Simulation summary

DFT (r2SCAN) predicts that Na2PbTeO6 in Pnn2, #34 has an electrons per atom (filled shells, Pb 6s) of 0.9, a band centre from the valence band top (filled shells, Pb 6s) of -6.89 eV, an electrons per atom (filled shells, Pb 6p) of 0.9, a band centre from the valence band top (filled shells, Pb 6p) of -3.35 eV, an electrons per atom (filled shells, Te 5s) of 0.7 and a band centre from the valence band top (filled shells, Te 5s) of -9.11 eV. DFT (r2SCAN) predicts that Ba2Pt6SnSb in C2/m has a resistivity times mean free path along worst axis of 45.9 ×10⁻¹⁶ Ω m². r²SCAN+rVV10 predicts that C10H8Cu3I3N2S in P-1, #2 has an electrons per atom (filled shells, N 2p) of 2.8, a band centre from the valence band top (filled shells, N 2p) of -6.38 eV, an electrons per atom (filled shells, H 1s) of 0.6, a band centre from the valence band top (filled shells, H 1s) of -7.39 eV, an electrons per atom (filled shells, Cu 3d) of 9.8 and a band centre from the valence band top (filled shells, Cu 3d) of -1.52 eV. r²SCAN+rVV10 gives TlNdTe2 in R-3m, #166 a mean Bader charge (Tl) of 0.50 e, a mean Bader charge (Nd) of 1.75 e and a mean Bader charge (Te) of -1.12 e. DFT (r2SCAN) gives W2Fe in I4/mcm, #140 an interband ε2 (0.5 eV) of 70, an interband ε2 (0.75 eV) of 63, an interband ε2 (1 eV) of 45, an interband ε2 (1.25 eV) of 42, an interband ε2 (1.5 eV) of 37 and an interband ε2 (2 eV) of 34. DFT (r2SCAN) gives Pb3Cd3(BO3)4 in P63/m, #176 an electrons per atom (filled shells, B 2p) of 1.0, a band centre from the valence band top (filled shells, B 2p) of -4.53 eV, an electrons per atom (filled shells, O 2p) of 5.0 and a band centre from the valence band top (filled shells, O 2p) of -2.98 eV. DFT (r2SCAN) predicts that Mg7Cu2Ga2 in C2/m, #12 has a volume of 18.6 Å³ per atom. r²SCAN+U gives NaMnZr2F11 in C2/m a mean spins with what they induce (Mn) of 5 μB. r²SCAN+U+rVV10 gives CrSn2F6 in C2/c, #15 a Curie Weiss temperature of 0.44 K. DFT (r2SCAN) predicts that ScPdSn4 in I4/mcm, #140 has a shear modulus of 29.1 GPa, a Young's modulus of 77.2 GPa, a Poisson ratio of 0.33, a density of 7.43 g/cm³, a hydrostatic bulk modulus of 73.4 GPa and a universal anisotropy index of 0.41. r²SCAN shifted to the HSE06 gap predicts that CuAsOSe in P21, #4 has a refractive index at long wavelengths of 2.72, an electronic permittivity of 7.42, a refractive index at 589 nm of 3.21, a birefringence at long wavelengths of 0.160, a birefringence at 589 nm of 0.311 and an onset of direct absorption at 1 per μm of 1.87 eV. DFT (r2SCAN) predicts that Ba6Ag2O in P21/c, #14 has a mean Bader basin volume (Ba) of 39.8 Å³, a mean Bader basin volume (Ag) of 51.7 Å³ and a mean Bader basin volume (O) of 18.0 Å³. r²SCAN shifted to the HSE06 gap gives K2NpSbO6 in Fm-3m, #225 a direct absorption at 589 nm of 0.00 per μm and an efficiency of an ideal solar cell 0.5 μm thick by direct absorption of 7.0 %. DFT (r2SCAN) predicts that HfZrSi2 in Amm2 has an interband ε2 (0.5 eV) of 53, an interband ε2 (0.75 eV) of 47, an interband ε2 (1 eV) of 38, an interband ε2 (1.25 eV) of 29, an interband ε2 (1.5 eV) of 23 and an interband ε2 (2 eV) of 17. DFT (r2SCAN) gives Mg2Zn3Sn in P63/mmc a states at the Fermi level of 0.30 per eV per atom. DFT (r2SCAN) predicts that PtCuGa in C2/m, #12 has an electrons per atom (filled shells, Pt 5d) of 9.1, a band centre from the Fermi level (filled shells, Pt 5d) of -3.74 eV, an electrons per atom (filled shells, Cu 3d) of 9.7, a band centre from the Fermi level (filled shells, Cu 3d) of -3.04 eV, an electrons per atom (filled shells, Ga 4s) of 1.2 and a band centre from the Fermi level (filled shells, Ga 4s) of -7.45 eV.